crystal  symmetry  case  functional  remark  result  observed
In2GaAlN4  Pc  -0.8% biaxial strain in the (001) plane  PET-OMat-S+D3(BJ) (machine-learned potential)  -  strain energy Es 1.750 meV per atom; average in-plane normal stress (+ tensile, − compressive) -2.772 GPa  -
CuI  No. 156  +2% isotropic strain within the (0001) plane  r2SCAN+D3(BJ)  -  lattice strain Δd/d0 of the (0001) planes -1.113 %  -
CrVO4  No. 65  -  DFT-LDA  -  electronic density of states near the Fermi level (within about 0.2 eV) 0.436 states/eV per atom; spin polarisation of the electronic states near the Fermi level 62.12 %; maximum local spin moment 2.120 μB  CrVO4 (Cmcm): ordered moment = 2.1 μB (for Cr, 4.2 K)
ordered Hf0.75Zr0.25S2  No. 12  uniaxial strain ε = +2% along [001]  CHGNet 0.3.0+D3(BJ) (machine-learned potential)  -  strain energy Es 1.274 meV per atom; uniaxial stress (tension positive) 1.085 GPa  -
Cd6SSe2Te3  No. 5  -  PET-OMAD-S (machine-learned potential)  -  minimum optical phonon frequency ω_min at the Γ point (imaginary modes negative) 28.84 cm-1  -
NaCl-type InSe  -  -  GGA-PBEsol  -  atomic volume 24 Å³/atom  -
Hf5InN6  C2/m  -  r²SCAN  -  formation energy from the elements -1.5 eV/atom  -
Hf2ZrTiN4  No. 8  +3% isotropic strain within the (010) plane  PET-OMAD-S (machine-learned potential)  -  strain energy Es 27.35 meV per atom; average in-plane normal stress (+ tensile, − compressive) 12.96 GPa  -
Ga2AlP3  Imm2  -  GFN1-xTB (tight binding)  -  minimum optical phonon frequency ω_min at the Γ point (imaginary modes negative) 89.79 cm-1  -
SiGe  I212121  -  GFN1-xTB (tight binding)  -  atomic volume 23 Å³/atom  -
LaOs3Si2  No. 191  uniaxial strain ε = -1% along [11-20]  GGA-PBEsol  doubtful  electronic density of states near the Fermi level (within about 0.2 eV) 0.878 states/eV per atom; strain energy Es 0.612 meV per atom  -
In2Al4N5P  No. 156  -  rev-vdW-DF2  -  electronic density of states near the Fermi level (within about 0.4 eV) 0.129 states/eV per atom  -